Computed values

| compound | symmetry | case | method | V/N [A^3/atom] |
|---|---|---|---|---|
| tetragonal IrMn3 | I4/mmm, tetragonal | +1.2% biaxial strain in the (001) plane | DFT-PBEsol | 11.5 |